DFT results

| Compound | Theory | Remark | Thermochemical threshold energy at 0 K [eV] |
|---|---|---|---|
| gas-phase ion-pair dissociation e⁻ + TiCl₃Br → TiCl₃⁺ + Br⁻ + e⁻ | r²SCAN-D4//ωB97X-D3(BJ) | not checked against measurements | 8.86 |